PBE0-D3(BJ)//ωB97X-D3(BJ) gives the gas-phase abstraction Rh(EtCp)(CO)2 + O → Rh(cyclo[C(CH2CH2)CHCHCHCH])(CO)2 + OH (remark: the same calculation in ωB97M-V missed its lab check on activation energies; the saddle lies below the separated products) a ΔH‡(298 K) relative to separated reactants on the triplet surface of -38.1 kJ mol⁻¹. PW6B95-D3(BJ)//ωB97X-D3(BJ) gives the gas-phase abstraction Ti(CH3CH(CH3)O)4 + H → Ti(CH3CH(CH3)O)3(CH3C(CH3)O) + H2 (remark: the same calculation in ωB97M-V missed its lab check on activation energies) a H(TS) − H(separated reactants) at 298 K on the doublet (S = 1/2) surface of -1.4 kJ mol⁻¹. PBE0-D3(BJ)//ωB97X-D3(BJ) gives the gas-phase reaction of Mo(CO)5 with H2S giving the oxidative-addition product MoH(SH)(CO)5 (remark: the same calculation in ωB97M-V missed its lab check on activation energies) a ΔH‡ (298 K, singlet path, vs. separated reactants) of -2.1 kJ mol⁻¹. r2SCAN-D4//ωB97X-D3(BJ) predicts that the homogeneous gas-phase protolytic reaction between Ta(OH)2F3 and H2O producing Ta(OH)3F2 and HF (remark: the same calculation in ωB97M-V missed its lab check on activation energies; the saddle lies below the separated products) has a ΔH‡ (298 K, singlet path, vs. separated reactants) of 12.9 kJ mol⁻¹. PBE0-D3(BJ)//ωB97X-D3(BJ) gives the oxidative addition of CH4 to Rh(hfac)(CO)2 in the gas phase, giving RhH(hfac)(CH3)(CO)2 (hfac: hexafluoroacetylacetonate) (remark: the same calculation in ωB97M-V missed its lab check on activation energies) a ΔH‡ (298 K, singlet path, vs. separated reactants) of 155.9 kJ mol⁻¹. PW6B95-D3(BJ)//ωB97X-D3(BJ) predicts that the homogeneous gas-phase protolytic reaction between Ru(OH)2F3 and H2O producing Ru(OH)3F2 and HF (remark: the same calculation in ωB97M-V missed its lab check on activation energies) has a H(TS) − H(separated reactants) at 298 K on the doublet (S = 1/2) surface of 5.3 kJ mol⁻¹. CCSD(T)//ωB97X-D3(BJ) predicts that the gas-phase insertion pathway from SiH2Cl2 + SiHCl to SiH2ClSiHCl2 (remark: the same calculation in ωB97M-V missed its lab check on activation energies) has a ΔH‡ (298 K, singlet path, vs. separated reactants) of 5.7 kJ mol⁻¹. PW6B95-D3(BJ)//ωB97X-D3(BJ) predicts that the gas-phase ligand exchange via proton transfer Ta(CH3)3Cl2 + CH3C(O)OH → Ta(CH3C(O)O)(CH3)2Cl2 + CH4 (remark: the same calculation in ωB97M-V missed its lab check on activation energies) has a ΔH‡ (298 K, singlet path, vs. separated reactants) of 0.8 kJ mol⁻¹. PW6B95-D3(BJ)//ωB97X-D3(BJ) predicts that the homogeneous gas-phase protolytic reaction between Mo(CH3O)2F4 and CH3OH producing Mo(CH3O)3F3 and HF (remark: the same calculation in ωB97M-V missed its lab check on activation energies) has a ΔH‡ (298 K, singlet path, vs. separated reactants) of 40.0 kJ mol⁻¹. CCSD(T)//ωB97X-D3(BJ) gives the homogeneous gas-phase protolytic reaction between PtF6 and H2O2 producing Pt(OOH)F5 and HF (remark: the same calculation in ωB97M-V missed its lab check on activation energies; strong spin-orbit coupling is left out; its basis overbinds saddles with such heavy atoms, so the barrier is probably too low) a ΔH‡(298 K) relative to separated reactants on the triplet surface of -99.4 kJ mol⁻¹. r2SCAN-D4//ωB97X-D3(BJ) gives the gas-phase protolysis Rh(MeCp)(chd) + N2H4 → Rh(NH2NH)(chd) + MeCpH (MeCpH: 1-methylcyclopentadiene, chd: 1,3-cyclohexadiene) (remark: the same calculation in ωB97M-V missed its lab check on activation energies; the saddle lies below the separated products) a ΔH‡ (298 K, singlet path, vs. separated reactants) of 114.9 kJ mol⁻¹. PBE0-D3(BJ)//ωB97X-D3(BJ) gives the gas-phase protolysis BClI2 + HI → BI3 + HCl (remark: the same calculation in ωB97M-V missed its lab check on activation energies) a ΔH‡ (298 K, singlet path, vs. separated reactants) of 80.4 kJ mol⁻¹.